DFT-r2SCAN run on Ag3Au4Sn2 [No. 2] finished: electronic density of states at the Fermi level N(EF) = 0.23 per eV per atom
DFT-r2SCAN run on Ca2Mg3Pt2Sn [No. 8] finished: closest Mg–Pt contact distance = 2.73 Å, closest Pt–Sn contact distance = 2.78 Å, closest Ca–Pt contact distance = 2.95 Å
r2SCAN + spin-orbit coupling run on Fr2KLaI6 [No. 225] finished: energy separation of the spin-split valence bands = 0.00 meV, spin-splitting parameter α of the valence band = 0.00 eV Å, CB spin splitting = 0.00 meV, k-linear conduction-band spin-splitting coefficient = 0.00 eV Å
DFT-HSE06 run on Sn(SO4)2·2H2O [No. 14] finished: calculated lowest direct bandgap = 5.85 eV, calculated fundamental gap including spin–orbit effects = 5.77 eV, calculated SOC-corrected minimum direct gap = 5.85 eV
DFT-r2SCAN run on Ni4Zn9 [No. 217] finished: magnetic polarization J = 0.039 T, degree of spin polarisation at the Fermi energy = -13 %
DFT-r2SCAN run on PrSb5O12 [R-3m] finished: average Pr Bader charge = 2.32 e, average Sb Bader charge = 2.68 e, average O Bader charge = -1.31 e
DFT-r2SCAN run on Ba2Sr2Pd [No. 123] finished: (ρλ)_max (worst transport axis) = 34.0 ×10⁻¹⁶ Ω m²
DFT-r2SCAN run on CaLaPd4 [No. 216] finished: unscreened Drude plasma frequency ħω_p = 3.57 eV, lowest bulk plasmon energy = 8.55 eV, localised surface plasmon Q factor (−ε1/ε2) for 633 nm light = 0.50, absorptance averaged over the solar spectrum in the opaque limit = 43 %, VLT (10 nm film) = 32 %, average interband ε₂ between 800 and 2500 nm = 32